Calculated properties

ZrPd$_4$Pt$_3$ [Immm] | r2SCAN | compression modulus 206 GPa
Ba$_3$CoC$_4$ [C2/m] | r2SCAN | compression modulus 42 GPa
HfRu$_3$B [Pm$\bar{3}$m] | r2SCAN | compression modulus 260 GPa
MoP$_2$O$_7$ [P2$_1$] | r2SCAN+U | compression modulus 66 GPa
PdAuZn4 [C2/m] | r2SCAN | compression modulus 128 GPa
TmFe6Ga6 [Immm] | r2SCAN | compression modulus 130 GPa
Hf$_6$MnGa$_2$ [P$\bar{6}$2m] | r2SCAN | compression modulus 111 GPa
BeCdSn$_2$As$_4$ [I$\bar{4}$] | r2SCAN+rVV10 | compression modulus 64 GPa